Within r2SCAN meta-GGA, the Al 2p core level of titanium aluminum carbide (Ti3AlC) (No. 221) (reference: aluminium, in space group 225) is found to have a Fermi-referenced EB of 72.03 eV, a XPS chemical shift of -0.67 eV, an initial-state term of the binding energy shift ΔEB of -0.91 eV and a final-state part of the XPS binding energy shift of 0.25 eV.